{"formula": "B2 N4 Nd1 Y1", "sg": "P1, triclinic", "xc": "r2SCAN", "remark": "4f moments left out", "net magnetic moment [μB per atom]": 0.0}
{"formula": "TiNbMoN3", "sg": "R3", "xc": "r2SCAN", "net magnetic moment [μB per atom]": 0.0}